First-principles data

MACE-MPA-0 (machine-learned potential) predicts that delafossite AgTaN₂ has a mean atomic volume of 13.8 Å3/atom.

PBE+D3(BJ) predicts that trigonal ordered InSe₀.₇₅S₀.₂₅ (#156) (under biaxial strain of +0.75% in the (0001) plane) has a mean atomic volume of 28.7 Å3/atom.